Q: What does GGA-PBEsol give for Mo2As3 (C2/m)?
A: The average Mo-site bond length (first coordination sphere) is 2.731 Å.